First-principles data

* Mg4CrSTe4 (I-4): r2SCAN meta-GGA ΔHf -0.95 eV/atom
* hexagonal LaFe2Ge (P63/mmc): MGGAC magnetic moment 1.05 μ_B/atom
* orthorhombic CaRhSe3 (Cmcm), +2% biaxial strain in the (001) plane: MACE-MPA-0 (machine-learned potential) total energy per atom referenced to zero strain 5.320 meV atom⁻¹, average in-plane stress (tensile positive) 1.970 GPa
* tetragonal Zr8C4S (P-4m2): TM DOS within ~0.4 eV of EF 0.485 states/eV per atom